Computed values

| Compound | Space group | Case | expt. | Functional | Remark | Result |
|---|---|---|---|---|---|---|
| monoclinic CoNi2Cu | P2/m | - | - | GGA-PBEsol | - | lattice parameter along the a axis 4.298 Å; unit cell dimension b 2.442 Å; c-axis length 4.319 Å; crystallographic density D_x 9.385 g/cm^3; average nearest-neighbor distance ⟨d_NN⟩ 2.442 Å; conventional unit cell angle β 110.6 deg |
| Sn6MgZnO8 | - | two-dimensional crystal | - | GGA-PBEsol | doubtful | lattice parameter along the a axis 7.651 Å; unit cell dimension b 15.28 Å |
| SnSi3CGe3 | R3m | - | - | r²SCAN | - | lattice parameter along the a axis 7.580 Å; c-axis length 9.442 Å; crystallographic density D_x 4.590 g/cm^3; average nearest-neighbor distance ⟨d_NN⟩ 2.189 Å |
| orthorhombic AlB2N3 | Fmm2 | - | - | rev-vdW-DF2 | - | lattice parameter along the a axis 2.679 Å; unit cell dimension b 6.761 Å; c-axis length 14.34 Å; crystallographic density D_x 2.317 g/cm^3; average nearest-neighbor distance ⟨d_NN⟩ 1.497 Å; shortest B–neighbor distance in the first coordination shell 1.430 Å |
| hexagonal Laves phase TiFe2 | - | -2% biaxial strain in the (11-20) plane | unstrained TiFe2 (MgZn2 type, P63/mmc): a = 4.779, c = 7.761 Å (X-ray diffraction) | GGA-PBEsol | - | lattice parameter along the a axis 4.589 Å; c-axis length 7.474 Å; crystallographic density D_x 7.626 g/cm^3; average nearest-neighbor distance ⟨d_NN⟩ 2.386 Å; shortest Ti–neighbor distance in the first coordination shell 2.659 Å; maximum distance from Ti to its first-shell neighbors 2.863 Å |
| beta-antimony(III) telluride | C2/m | - | Sb2Te3 (trigonal, R-3m): density = 6.47 g/cm³ | PBE+D3(BJ) | - | lattice parameter along the a axis 15.12 Å; unit cell dimension b 4.233 Å; c-axis length 9.601 Å; crystallographic density D_x 6.791 g/cm^3; average nearest-neighbor distance ⟨d_NN⟩ 2.886 Å; conventional unit cell angle β 94.65 deg |
| monoclinic ordered Si0.5Ge0.5 | Cm | +1.5% uniaxial strain along [100] | - | GGA-PBEsol | - | lattice parameter along the a axis 11.10 Å; unit cell dimension b 3.909 Å; c-axis length 12.89 Å; crystallographic density D_x 3.589 g/cm^3; average nearest-neighbor distance ⟨d_NN⟩ 2.398 Å; shortest Ge–neighbor distance in the first coordination shell 2.396 Å |
| monoclinic WTiO4 | C2/m | -1.5% biaxial strain in the (001) plane | - | GGA-PBE | - | lattice parameter along the a axis 9.779 Å; unit cell dimension b 3.764 Å; c-axis length 7.974 Å; crystallographic density D_x 7.062 g/cm^3; average nearest-neighbor distance ⟨d_NN⟩ 1.946 Å; shortest Ti–neighbor distance in the first coordination shell 1.910 Å |
| cubic ordered Si0.625Ge0.375 | P-43m | - | - | GGA-PBEsol | - | lattice parameter along the a axis 5.512 Å; crystallographic density D_x 3.553 g/cm^3; average nearest-neighbor distance ⟨d_NN⟩ 2.375 Å; shortest Si–neighbor distance in the first coordination shell 2.363 Å; maximum distance from Si to its first-shell neighbors 2.395 Å |
| tetragonal PbHfO2S | P4/mmm | at 15 GPa | - | GGA-PBE | - | lattice parameter along the a axis 4.031 Å; c-axis length 4.931 Å; crystallographic density D_x 9.322 g/cm^3; average nearest-neighbor distance ⟨d_NN⟩ 2.272 Å; shortest S–neighbor distance in the first coordination shell 2.465 Å; maximum distance from S to its first-shell neighbors 2.850 Å |
| orthorhombic ordered In0.8Ga0.2P | Imm2 | - | - | GGA-PBEsol | - | lattice parameter along the a axis 4.090 Å; unit cell dimension b 20.48 Å; c-axis length 5.789 Å; crystallographic density D_x 4.683 g/cm^3; average nearest-neighbor distance ⟨d_NN⟩ 2.469 Å |
| orthorhombic FeNiB | Ima2 | -1.2% uniaxial strain along [010] | - | GGA-PBEsol | - | lattice parameter along the a axis 4.200 Å; unit cell dimension b 4.927 Å; c-axis length 4.979 Å; crystallographic density D_x 8.080 g/cm^3; average nearest-neighbor distance ⟨d_NN⟩ 2.112 Å; shortest Fe–neighbor distance in the first coordination shell 2.115 Å |
| orthorhombic PbSiGe6 | Amm2 | -1.6% uniaxial strain along [010] | - | GGA-PBE | - | lattice parameter along the a axis 4.155 Å; unit cell dimension b 8.198 Å; c-axis length 11.90 Å; crystallographic density D_x 5.496 g/cm^3; average nearest-neighbor distance ⟨d_NN⟩ 2.514 Å; shortest Si–neighbor distance in the first coordination shell 2.509 Å |
| monoclinic HfPtS4 | P2/m | +0.75% biaxial strain in the (100) plane | - | PBE+D3(BJ) | - | lattice parameter along the a axis 5.586 Å; unit cell dimension b 3.623 Å; c-axis length 5.927 Å; crystallographic density D_x 6.952 g/cm^3; average nearest-neighbor distance ⟨d_NN⟩ 2.449 Å; shortest Pt–neighbor distance in the first coordination shell 2.423 Å |
| rock-salt tin monoselenide | - | - | a = 6.02 Å (halite, 298 K); SnSe (orthorhombic, Pnma): density = 6.179 g/cm³ (300 K) | LDA | - | lattice parameter along the a axis 5.888 Å; crystallographic density D_x 6.431 g/cm^3; average nearest-neighbor distance ⟨d_NN⟩ 2.944 Å |
| rhombohedral ordered PbTe0.5S0.5 | R-3m | -1.5% biaxial strain in the (0001) plane | - | GGA-PBE | - | lattice parameter along the a axis 4.371 Å; c-axis length 22.09 Å; crystallographic density D_x 7.822 g/cm^3; average nearest-neighbor distance ⟨d_NN⟩ 3.073 Å; shortest S–neighbor distance in the first coordination shell 3.019 Å; maximum distance from S to its first-shell neighbors 3.019 Å |